We ran HISS on Pb2K2Ge2O7 (P-3) and found that its calculated VBM–CBM gap is 4.62 eV. We ran LDA on ordered ZnTe0.375Se0.625 (Cm) and found that its calculated VBM–CBM gap is 0.79 eV.